r2SCAN meta-GGA predicts that SrMgPd2Ga2 in P-3m1 has an unscreened plasma frequency of 5.54 eV, a Fermi velocity v_F (rms) of 7.17 ×10⁵ m/s, a ρ_0 × λ of 12.8 ×10⁻¹⁶ Ω m², an ω_p,min of 2.97 eV, a highest plasma frequency ω_p in any direction of 6.45 eV and a product of resistivity and electron mean free path along the most favourable axis of 9.99 ×10⁻¹⁶ Ω m².

r2SCAN meta-GGA gives MgPt3Si in Cm an unscreened plasma frequency of 3.43 eV, a Fermi velocity v_F (rms) of 5.26 ×10⁵ m/s, a ρ_0 × λ of 23.4 ×10⁻¹⁶ Ω m², an ω_p,min of 3.02 eV, a highest plasma frequency ω_p in any direction of 3.80 eV and a product of resistivity and electron mean free path along the most favourable axis of 19.5 ×10⁻¹⁶ Ω m².

r2SCAN meta-GGA gives HfTaSnC in P-3m1 an unscreened plasma frequency of 4.81 eV, a Fermi velocity v_F (rms) of 6.69 ×10⁵ m/s, a ρ_0 × λ of 15.3 ×10⁻¹⁶ Ω m², an ω_p,min of 2.44 eV, a highest plasma frequency ω_p in any direction of 5.63 eV and a product of resistivity and electron mean free path along the most favourable axis of 11.4 ×10⁻¹⁶ Ω m².

r2SCAN meta-GGA gives Fe2Rh3Al in Cmmm an unscreened plasma frequency of 4.36 eV, a Fermi velocity v_F (rms) of 4.03 ×10⁵ m/s, a ρ_0 × λ of 14.3 ×10⁻¹⁶ Ω m², an ω_p,min of 3.76 eV, a highest plasma frequency ω_p in any direction of 4.81 eV and a product of resistivity and electron mean free path along the most favourable axis of 10.9 ×10⁻¹⁶ Ω m².